First-principles data

PBE predicts that ordered Hf<sub>0.5</sub>Zr<sub>0.5</sub>O<sub>2</sub> (I4<sub>1</sub>/a) (remark: doubtful: it includes the strain energy of another functional's geometry) has a ΔE<sub>f</sub> of -3.47 eV atom⁻¹.
PBE predicts that Bi2S2Te (I4/mmm) (at 2 GPa) has an atomic volume of 27.7 Å³/atom.